crystal	symmetry	case	method	remark	result
NbRuGe	P-62m	99Ru Mössbauer spectrum	r²SCAN	-	Ru Mössbauer isomer shift with respect to ruthenium metal -0.32 mm/s; Ru quadrupole interaction eQV_zz -0.16 mm/s; electric field gradient Vzz at Ru -2.04 ×10²¹ V/m²; asymmetry parameter of the electric field gradient at Ru 0.32
YNiSi3	I4mm	-	r²SCAN	-	free-carrier plasma frequency 5.09 eV; rms electron group velocity at EF 7.90 ×10⁵ m/s; electrical resistivity times electron MFP 16.3 ×10⁻¹⁶ Ω m²; smallest intraband plasma frequency 3.42 eV; largest intraband plasma frequency 5.74 eV; product of resistivity and electron mean free path along the most favourable axis 13.5 ×10⁻¹⁶ Ω m²
SrY2S4	I-42d	-	r²SCAN	-	electric field gradient Vzz at Sr 3.79 ×10²¹ V/m²; asymmetry parameter of the electric field gradient at Sr 0.00; magnitude of CQ(Sr) 28.0 MHz; highest ν_NQR(Sr) 4.66 MHz; electric field gradient Vzz at Y 7.62 ×10²¹ V/m²; asymmetry parameter of the electric field gradient at Y 0.43
Ba2AgAu2	C2/m	-	r²SCAN	metallic, and in good metals electrons carry most of the heat	bulk modulus divided by modulus of rigidity 2.35; longitudinal speed of sound 2.55 km s⁻¹; transverse wave speed cT 1.33 km s⁻¹; Debye sound velocity vD 1.49 km s⁻¹; Debye temp. 141 K; minimum lattice thermal conductivity 0.29 W/m-K
Sn4SbSe3	I4/mmm	-	r2SCAN+rVV10	-	Sn 5s PDOS at EF (states/eV/Sn atom) 0.13; Sn 5p PDOS at EF (states/eV/Sn atom) 0.19; Sb 5s PDOS at EF (states/eV/Sb atom) 0.057; Sb 5p PDOS at EF (states/eV/Sb atom) 0.63; Se 4p PDOS at EF (states/eV/Se atom) 0.14
PdGeF6	P-31c	-	r²SCAN	-	E_hull 10 meV atom⁻¹; cohesive energy (E_coh) 3.84 eV/atom; crystal density 5.01 g/cm3
UHfN2	R-3m	-	r²SCAN	-	Hf–N nearest-neighbor distance 2.24 Å; U–N nearest-neighbor distance 2.49 Å
C4H10Cl2N6O4Zn	P21/c	-	r2SCAN+rVV10	-	effective mass of holes at 6° to the bc-plane normal 2.7 m_e; hole band mass in a direction inclined at 6° to [001] 3.7 m_e; hole eff. mass (b direction) 10 m_e